First-principles data

- gas-phase dissociation NsBu2⁺ (rearranged) → CH3CH2CH(CH3)N⁺ (rearranged) + CH3CHCH2CH3, parent molecule: di-sec-butylaminyl radical: ωB97M-V//ωB97X-D3(BJ) (remark: not checked against measurements) dissociation energy D_0 4.84 eV